DFT results

With HSE06 hybrid DFT, we obtain for Sn₂RbCsO₃ [R3̄m] (+2.4% shear strain between [1-100] and [0001]) a calculated smallest direct gap of 1.825 eV, a hole mass (harmonic mean over directions) of 0.272 m_e, an energy relative to the unstrained cell of 0.623 meV/atom and a shear stress of 0.331 GPa.

With HISS, we obtain for PbTaY [P4/nmm] a volume of 24 Å³ per atom.

Calculations on NbTaLa₂O₈ [C2] with HSE06 hybrid DFT yield a volume of 14 Å³ per atom.

Calculations on InPd₄Co [Cmmm] (on the lattice of AuPd4In) with r²SCAN+rVV10 yield a net moment of 0.4 μB per atom.

With DFT (PBEsol), we obtain for InCs₂I₅ [P4/mmm] an energy of formation of -1.2 eV per atom.

With rVV10, we obtain for W₃NbSe₇Te [P3m1] a volume of 22 Å³ per atom.

With r²SCAN+D3(BJ), we obtain for InBiTe₃ [R3m] an energy of formation of -0.3 eV per atom.

In the lab, CuAlS2 (chalcopyrite, I-42d) shows a band gap of 3.49 eV (300 K, direct, electroreflectance). With DFT-LDA, we obtain for CuAlS2 [P-4m2] a calculated band gap of 1.5 eV.